DFT results

formula  symmetry  system  functional  remark  result
Bi2S3  P-1  Ti substituting for Bi (site 2 of 3), 1 in 12  hybrid DFT (HSE06)  -  computed gap between filled and empty levels 1.257 eV; net spin moment of the cell 1 μB; largest spin moment on one atom 0.880 μB
hexagonal WSTe  No. 187  neutral vacant tungsten site (VW) (next to 6 S), 24 atoms per supercell  rVV10  doubtful: the moment doesn't fit the electron count, so bands are partly filled on this k-mesh  computed gap between filled and empty levels 0.000 eV